| compound | space group | case | method | result | observed |
|---|---|---|---|---|---|
| Zn2GaTaN4 (zinc gallium tantalum nitride) | I-4 | - | hybrid DFT (HSE06) | computed direct band gap 4.42 eV | - |
| Li-Pb compound Li4Pb7 | Immm | - | DFT (PBE) | density 8.48 g/cc; E_hull (compound itself excluded from the hull) 36 meV/atom; E_coh 2.62 eV atom⁻¹; DOS at the Fermi level 0.39 per eV per atom | - |
| CaCl2 (calcium chloride) | P4/nmm | no spin | r2SCAN+rVV10 | heat of formation -2.71 eV atom⁻¹ | CaCl2 (Pnnm): formation enthalpy -795.4 kJ/mol, or -2.748 eV/atom (298 K) |
| CoNiBeSi (cobalt nickel beryllium silicide) | P4/nmm | - | r2SCAN, quasi-harmonic to first order | direction-averaged linear expansion coefficient α_L(300 K) computed with the r2SCAN functional 9.8 ×10⁻⁶ K⁻¹; r2SCAN average linear TEC in the range 300–1000 K 11.1 ×10⁻⁶ K⁻¹; Grüneisen γ (300 K, r²SCAN) 1.76; isochoric temperature derivative of pressure at room temperature from r2SCAN 6.34 MPa/K | - |
| NaAg2CoF6 (sodium silver cobalt fluoride) | Fm-3m | temperature: 300 | PET-OMat, anharmonic (SCPH), at 300 K (on a structure that the potential relaxed and DFT didn't) | SCPH atomic volume at room temperature using a machine learning interatomic potential 13.84 Å^3/atom | - |
| Hg5Cl4 (mercury chloride) | C2/m | - | r2SCAN+rVV10 | heat of formation -0.64 eV atom⁻¹ | - |
| NaPbBiSe3 (sodium lead bismuth selenide) | Pm | - | r2SCAN+rVV10 | magnetic moment per atom 0.00 μB/atom | - |
| LiAgHgI4 (lithium silver mercury iodide) | I-4 | - | r2SCAN+rVV10 | computed electronic band gap 1.97 eV | - |